* ferroelectric orthorhombic (Pca2_1) Hf0.5Zr0.5O2(001) sandwiched between RuAl(110) electrodes under short-circuit conditions, 8-cation-plane ordered film, CsCl-type RuAl strained to the film lattice, abrupt single-domain model, cubic fluorite as the zero of polarization, 1/2 N added for every outermost cation at the top interface, P directed toward it: HSE06 band edges on the r²SCAN+rVV10 line-up (remark: this method missed its lab check) electron barrier height for polarization directed away from the interface 2.04 eV, electron injection barrier at the electrode to which the polarization points 1.81 eV, hole SBH at the interface on the tail side of the polarization vector 3.74 eV, φBp at the interface where P points from the film into the electrode 3.97 eV
* reaction HCl + Ge(OH)(GeH3)2(OGeH3) → GeH3(OH) + GeCl(OH)(GeH3)2 in aqueous solution, solutes in molecular (undissociated) form, 1 M in pure water, implicit solvation only: r²SCAN-D4/SMD//B3LYP-D4 (remark: checked against only a few measurements) ΔrG(25 °C) -53.0 kJ mol⁻¹
* reaction HfCp2NCl* → HfCp2Cl* + N* on Hf/N-terminated HfN(100): r²SCAN+rVV10//rev-vdW-DF2 (remark: this method puts whole depositions too far uphill) ΔE of reaction with adsorbates at infinite separation 1.55 eV
* cubic STO, Ir dopant on a Ti site (IrTi): hybrid DFT (HSE06) (remark: not converged with the cell's size; spin-orbit coupling matters here, and is left out; less sure for a partly filled d or f shell; the host's gap is unsure) trap level Et − Ev (+3/+2) 0.34 eV, trap depth Ec − Et (+3/+2) 2.99 eV